DFT results

r2SCAN+U run on orthorhombic BaMoO3 (space group C222_1) finished: mean atomic volume = 14.4 A^3/atom